Calculations on CH7P7O4 (Pc, monoclinic) ((100) biaxial strain, ε = -1%) with vdW-DF3-opt1 yield a computed E_gap of 1.20 eV.

With PET-OMAD-S (machine-learned potential), we obtain for B2Al3InN6 (P1, triclinic) a Voigt–Reuss–Hill shear modulus of 126.1 GPa, an E_VRH of 316.1 GPa, a Hill-averaged Poisson ratio of 0.253, an aggregate compressional wave velocity VP of 9.284 km/s, an aggregate shear-wave velocity VS of 5.337 km/s and a θD from elastic constants of 835.6 K.

Calculations on AgYS2 (R3m) with HSE06+BSE yield a reflectance R at λ = 589 nm of 22.52 % and an optical constant n at 589 nm of 2.806.

With DFT (r2SCAN), we obtain for Ti4AuAsO2 (P-6m2, hexagonal) a lattice parameter along the a axis of 3.191 Å, a cell parameter along the c axis of 12.07 Å, a calculated density of 7.724 g/cm^3 and an average distance from each atom to its closest neighbor of 2.264 Å.

With r2SCAN0, we obtain for ordered Ge0.75Si0.25 (Pmma, orthorhombic) a computed smallest valence-to-conduction band gap at the same k-point of 1.829 eV.

Calculations on Sc3Co4Si4 (Immm) with DFT (r2SCAN) yield a volume per atom of 13.9 Å³ per atom.

With r2SCAN+D3(BJ), we obtain for PICl6 (P-42_1m, tetragonal) an electron effective mass of 2.07 m₀.

With rev-vdW-DF2, we obtain for VReSe2Te2 (P-6m2, hexagonal) (using the MoReSe2Te2 cell parameters) a net spin moment of 0.14 Bohr magnetons per atom.

Calculations on Au6Si (P4/mmm, tetragonal) with BEEF-vdW yield a volume per atom of 18.7 Å³ per atom.

With SOGGA11, we obtain for PtPd2NiGe4 (Pm, monoclinic) a heat of formation of -0.52 eV atom⁻¹.

With HSE06+D3, we obtain for Ga4Te2SeS (Pm) (+1% uniaxial strain along [010]) a longest S bond length in the first coordination shell of 2.410 Å and an average lateral strain of -0.348 %.

With DFT (r2SCAN), we obtain for Y2ZnAl (P4/mmm, tetragonal) a volume per atom of 23.0 Å³ per atom.

With r2SCAN+rVV10, we obtain for Mo3S4Se2 (Cm, monoclinic) a harmonic average of the effective mass of holes over crystal directions of 0.832 m₀.

Calculations on cubic Cu3N (+5.4% [001]/[110] shear strain) with DFT (r2SCAN) yield an average distance from each atom to its closest neighbor of 1.894 Å, a shortest bond length from N to its first coordination sphere of 1.894 Å and a longest N bond length in the first coordination shell of 1.894 Å.

Calculations on YScIn6 (P4/mmm) with hybrid DFT (HSE06) (remark: doubtful: it includes the strain energy of another functional's geometry) yield a heat of formation of -0.45 eV atom⁻¹.

With optB88-vdW, we obtain for Pb4GeS5 (I4, tetragonal) a harmonic average of the effective mass of holes over crystal directions of 0.269 m₀.